DFT results

Q: What does LAK ΔSCF on r²SCAN geometries give for an O atom (of a hydroxyl; neighbours Ga at 1.94 Å (which has 4 O), Zn at 2.00 Å (4 O), In at 2.34 Å (5 O); H at 1.005 Å; 1.0 Å from the defect) at an O vacancy holding two H (charge +2; as one H on metal and a hydroxyl; the missing O was bonded to 2 In and 1 Zn; nearest metals In at 2.1 Å, In at 2.1 Å, Zn at 2.6 Å, Zn at 3.6 Å and Zn at 3.6 Å) in amorphous InGaZnO4 of low density (5.53 g/cm³) (remark: a learned potential made the glass; without the cell's charged background, about 0.2 eV higher per unit of positive charge)?
A: The core-level O 1s binding-energy shift (relative to its element's mean in the defect-free film) is 2.49 eV.